DFT results

PBEsol+DMFT at 600 K with a fixed double counting, paramagnetic gives Co3GaSn2 (P6/mmm, hexagonal) an Eg (DMFT, paramagnetic) of 0.0 eV, an effective mass enhancement from dynamical mean-field theory of 1.89, a DMFT electronic specific heat coefficient per formula unit of 36.1 mJ/(mol K²), a largest DMFT instantaneous local moment m_inst along the spin quantisation axis of 1.44 μ_B and a largest screened local moment along one axis from paramagnetic DMFT of 0.47 μ_B. r2SCAN+DMFT at 600 K with a fixed double counting, paramagnetic gives MnSn4 (I4/mmm, tetragonal) an Eg (DMFT, paramagnetic) of 0.0 eV, an equal-time local moment from DMFT of 3.181 μ_B and a local magnetic moment at long times in dynamical mean-field theory of 2.90 μ_B. PBEsol+DMFT at 600 K with a fixed double counting, paramagnetic gives TiTa2Fe8Al (P3m1) (double counting: fixed, bands: pbesol, kelvin: 600) an Eg (DMFT, paramagnetic) of 0.0 eV, a largest screened local moment along one axis from paramagnetic DMFT of 1.94 μ_B and a largest DMFT instantaneous local moment m_inst along the spin quantisation axis of 2.43 μ_B. PBEsol+DMFT at 600 K with a fixed double counting, paramagnetic predicts that HfTi3C4 (R-3m, rhombohedral) (double counting: fixed, bands: pbesol, kelvin: 600) has an Eg (DMFT, paramagnetic) of 0.0 eV, an effective mass enhancement from dynamical mean-field theory of 1.00, a DMFT electronic specific heat coefficient per formula unit of 2.8 mJ/(mol K²), a largest screened local moment along one axis from paramagnetic DMFT of 0.07 μ_B and a largest DMFT instantaneous local moment m_inst along the spin quantisation axis of 1.48 μ_B. r2SCAN+DMFT at 600 K with a fixed double counting, paramagnetic gives ScFeGe (P-62m, hexagonal) an Eg (DMFT, paramagnetic) of 0.0 eV, a largest DMFT instantaneous local moment m_inst along the spin quantisation axis of 2.11 μ_B and a largest screened local moment along one axis from paramagnetic DMFT of 1.27 μ_B. r2SCAN+DMFT at 600 K, paramagnetic predicts that orthorhombic CaVO3 (Pnma, orthorhombic) (double counting: following, kelvin: 600) has an Eg (DMFT, paramagnetic) of 0.0 eV. PBEsol+DMFT at 600 K with a fixed double counting, paramagnetic gives Fe6CoGe (R-3m, rhombohedral) an Eg (DMFT, paramagnetic) of 0.0 eV, a largest DMFT instantaneous local moment m_inst along the spin quantisation axis of 2.56 μ_B and a largest screened local moment along one axis from paramagnetic DMFT of 2.23 μ_B. r2SCAN+DMFT at 600 K with U = 4.6 eV and a fixed double counting, paramagnetic gives Ti6PtAu (Pm-3, cubic) (u: 4.6, double counting: fixed, bands: r2scan, kelvin: 600) an Eg (DMFT, paramagnetic) of 0.0 eV, an effective mass enhancement from dynamical mean-field theory of 1.24, a DMFT electronic specific heat coefficient per formula unit of 22.6 mJ/(mol K²), a largest screened local moment along one axis from paramagnetic DMFT of 0.18 μ_B and a largest DMFT instantaneous local moment m_inst along the spin quantisation axis of 1.627 μ_B. r2SCAN+DMFT at 600 K with a fixed double counting, paramagnetic predicts that MnIr5 (P2/m) has an Eg (DMFT, paramagnetic) of 0.0 eV, a largest DMFT instantaneous local moment m_inst along the spin quantisation axis of 2.88 μ_B and a largest screened local moment along one axis from paramagnetic DMFT of 2.20 μ_B. r2SCAN+DMFT at 600 K with a fixed double counting, paramagnetic gives Fe6Co (R-3m, rhombohedral) an Eg (DMFT, paramagnetic) of 0.0 eV, a largest DMFT instantaneous local moment m_inst along the spin quantisation axis of 2.46 μ_B and a largest screened local moment along one axis from paramagnetic DMFT of 2.01 μ_B. PBEsol+DMFT at 600 K with a fixed double counting, paramagnetic predicts that Cr2Rh3 (I4/mmm, tetragonal) has an Eg (DMFT, paramagnetic) of 0.0 eV, an effective mass enhancement from dynamical mean-field theory of 2.00, a DMFT electronic specific heat coefficient per formula unit of 23.7 mJ/(mol K²), a largest DMFT instantaneous local moment m_inst along the spin quantisation axis of 2.52 μ_B and a largest screened local moment along one axis from paramagnetic DMFT of 1.30 μ_B. r2SCAN+DMFT at 600 K, paramagnetic gives Sc2IrO6 (P321, trigonal) (double counting: following, bands: r2scan, kelvin: 600) an Eg (DMFT, paramagnetic) of 0.0 eV, a local magnetic moment at long times in dynamical mean-field theory of 1.96 μ_B and an equal-time local moment from DMFT of 2.354 μ_B.